Simulation summary

Compound; Space group; Case; Theory; Result
Co₃Ga; Immm, no. 71; -; DFT-r2SCAN; volume 12 Å³ per atom
Mn₂Zr₂CSi₂; I4/mmm, no. 139; -; DFT-HSE06; calculated band gap 0.0 eV
SnC (tin carbide); P6₃mc, no. 186; -; DFT-PBEsol; hole mass (harmonic mean over directions) 0.226 m_e
HfIr5In4; P4/mmm; -; PET-OMat-S (machine-learned potential); bulk modulus 176 GPa
HfS₃ (hafnium trisulfide); P2₁/m, no. 11; uniaxial strain ε = -3% along [100]; TASK; electron effective mass 0.63 electron masses
V2Al; I4/mcm; -; DFT-PBEsol; magnetic moment 0.2 μB per atom
Sr₅BiPO₂; Cm, no. 8; -; mBEEF; calculated smallest direct gap 1.575 eV
Mo3CAs; Cmcm; +0.5% biaxial strain in the (001) plane; DFT-r2SCAN; volume 14 Å³ per atom
CuCdAlSe₃; Cm, no. 8; -; evGW0@r2SCAN; calculated smallest direct gap 1.017 eV
Ta3Pt2Ni; P21/m; -; DFT-HSE06; volume 16 Å³ per atom
NaRhS₂; P-3m1, no. 164; -; WC; hole mass (harmonic mean over directions) 1.305 m_e
Zn₂Pb₂GeO₈; C2/m, no. 12; at the lattice parameters of Zn₂Sn₂GeO₈; mBJ; calculated smallest direct gap 2.227 eV
Pd₂Ni₂GeTa; P4mm, no. 99; -; DFT-r2SCAN; "density 11.24 g/cm³; mean distance to the nearest neighbour 2.455 Å; lattice constant a 3.428 Å; lattice constant c 7.337 Å; mean distance from the Ta site to its 9 nearest neighbours 2.687 Å"
SrCu₂O₂; I4₁/amd, no. 141; (100) in-plane biaxial strain of +1.5%; MACE-MPA-0+D3(BJ) (machine-learned potential); "energy relative to the unstrained cell 3.533 meV/atom; mean in-plane stress, positive in tension 2.509 GPa"
D022 niobium trialuminide; -; -; DFT-r2SCAN; "reflectance at 589 nm 53.13 %; refractive index at 589 nm 4.761; extinction coefficient at 589 nm 2.728; refractive index at 193 nm 1.555; extinction coefficient at 193 nm 3.364"
Ir₃AgCu₄; Cm, no. 8; (001) in-plane biaxial strain of -0.5%; DFT-r2SCAN; volume 13 Å³ per atom